With MACE-MPA-0 (machine-learned potential), we obtain for Al7Co (space group No. 10) an incompressibility of 93 GPa.
With HSE12s, we obtain for MgPdCuGa (space group F-43m) an incompressibility of 107 GPa.
With DFT-PBEsol, we obtain for SnCdAsSb (space group No. 24) an incompressibility of 48 GPa.
Calculations on TiTaNb2 (space group Pmmm) with hybrid DFT (HSE06) yield an incompressibility of 170 GPa.
Calculations on HfSc2Te4 (space group No. 65) with hybrid DFT (HSE06) yield an incompressibility of 52 GPa.
Calculations on Sn2Fe9Si (space group No. 71) with MACE-MPA-0 (machine-learned potential) yield an incompressibility of 170 GPa.
With MACE-MPA-0 (machine-learned potential), we obtain for VTi2B6 (space group No. 191) an incompressibility of 302 GPa.
With EAM (force field), we obtain for Cu3Ni2 (space group No. 12) an incompressibility of 130 GPa.
Calculations on LaCaSe2 (space group No. 166) with SevenNet-l3i5 (machine-learned potential) yield an incompressibility of 55 GPa.
With DFT (LDA), we obtain for ScGaAlN3 (space group Imm2) an incompressibility of 239 GPa.
Calculations on Zn2Be2STe3 (space group No. 25) with DFT-PBEsol yield an incompressibility of 61 GPa.
Calculations on Hg3MgS2Te2 (space group No. 160) with PET-OMAD-S (machine-learned potential) yield an incompressibility of 46 GPa.
With hybrid DFT (HSE06), we obtain for NiIrTa (space group No. 194) an incompressibility of 297 GPa.
Calculations on MnMo2Ta (space group No. 71) with MACE-MPA-0 (machine-learned potential) yield an incompressibility of 254 GPa.
Calculations on Ag2LuLiP2 (space group No. 164) with DFT-PBEsol yield an incompressibility of 92 GPa.
With PET-OMAD-S (machine-learned potential), we obtain for MgCaSi2Ge (space group No. 6) an incompressibility of 48 GPa.